{"compound": "CaLaPdZn2", "space_group": "Imm2", "system": "+2.4% biaxial strain in the (100) plane", "method": "r²SCAN+SOC", "average volume per atom [Å³ per atom]": 23.1}
{"compound": "Al4NP2Sb", "space_group": "P-4m2", "method": "DFT-LDA", "remark": "without LO-TO splitting", "maximum zone-center phonon frequency (no LO-TO splitting) [cm-1]": 493}
{"compound": "Ir3In2Al", "space_group": "P4/mmm", "system": "(001) plane strained biaxially by +2.4%", "method": "DFT (PBEsol)", "remark": "without LO-TO splitting", "maximum zone-center phonon frequency (no LO-TO splitting) [cm-1]": 347}
{"compound": "SrSbAsO6", "space_group": "P312", "method": "mBJ", "theoretical lowest direct band-gap energy E_dir [eV]": 5.299}
{"compound": "AuSiAs", "space_group": "R3m", "method": "MS2", "formation energy [eV per atom]": 0.04}
{"compound": "TaRu3Al2", "space_group": "P4/mmm", "system": "fixed TaRu3In2 cell", "method": "PET-MAD-S 1.6 (machine-learned potential)", "remark": "without LO-TO splitting", "maximum zone-center phonon frequency (no LO-TO splitting) [cm-1]": 296}
{"compound": "Sr2PtH4", "space_group": "I4/mmm", "method": "DFT-LDA", "average volume per atom [Å³ per atom]": 13.6}
{"compound": "TaNbWSi6", "space_group": "Fmm2", "method": "rSCAN", "average DOS within approximately ±0.2 eV of the Fermi level [states/eV per atom]": 0.247}
{"compound": "P2S3", "space_group": "R-3m", "method": "r²SCAN+rVV10", "theoretical band gap Eg [eV]": 0.29}
{"compound": "Na2POF5", "space_group": "Imm2", "method": "RPA@r²SCAN", "remark": "doubtful: it includes the strain energy of another functional's geometry", "formation energy [eV per atom]": -2.67}
{"compound": "KNaLi2Be4Sb3P", "space_group": "Cm", "method": "DFT (PBEsol)", "average volume per atom [Å³ per atom]": 19.2}
{"compound": "AgInC4N4", "space_group": "P-43m", "system": "at 3 GPa", "method": "hybrid DFT (HSE06)", "theoretical lowest direct band-gap energy E_dir [eV]": 5.661}